First-principles data

r²SCAN+rVV10 run on HfSn2SeS3 (Pnma, orthorhombic) finished: theoretical density = 5.74 g/cm3, energy relative to competing phases = 58 meV/atom, E_coh per atom = 4.66 eV per atom